Simulation summary

Task: estimate the r²SCAN+rVV10 result for Be substituting for B in free-standing single-layer h-BN (remark: such values missed their lab check).
Answer: transition level above valence band (0/-1) 1.07 eV and transition level relative to the vacuum level (0/-1) -4.97 eV